Within DFT (PBE), LaLuS3 in Cmcm, no. 63 is found to have a D_calc of 5.73 g/cm^3 and a cohesive energy (E_coh) of 5.65 eV/atom.

Within r2SCAN meta-GGA, LiAg3O2 in Ibam, no. 72 is found to have a D_calc of 7.18 g/cm^3, an E_hull (compound itself excluded from the hull) of -26 meV per atom and a cohesive energy (E_coh) of 3.31 eV/atom. Experimentally, it has a density of 7.04 g/cm³.

Sr7Mn2O11 in I4/mmm, no. 139 was studied in r²SCAN+U, where its D_calc equals 5.24 g/cm^3 and its E_hull (compound itself excluded from the hull) equals 30 meV per atom.

Al4O3(BO3)2 in P-3c1 was studied in r2SCAN meta-GGA, where its D_calc equals 3.39 g/cm^3, its E_hull (compound itself excluded from the hull) equals 111 meV per atom and its cohesive energy (E_coh) equals 6.46 eV/atom.

Na3ScIr2O9 in P-3m1, no. 164 was studied in r2SCAN meta-GGA, where its D_calc equals 6.01 g/cm^3 and its cohesive energy (E_coh) equals 4.72 eV/atom.

Within r2SCAN meta-GGA, Na4PdPtO4 in Pmmm, no. 47 is found to have a D_calc of 5.63 g/cm^3, an E_hull (compound itself excluded from the hull) of 1 meV per atom and a cohesive energy (E_coh) of 3.79 eV/atom.

RbBa2Ta3O10 in Amm2, no. 38 was studied in r2SCAN meta-GGA, where its D_calc equals 7.61 g/cm^3 and its cohesive energy (E_coh) equals 6.71 eV/atom.

Within r2SCAN meta-GGA, L12-ordered CoPd3 is found to have a D_calc of 11.03 g/cm^3 and a cohesive energy (E_coh) of 4.25 eV/atom.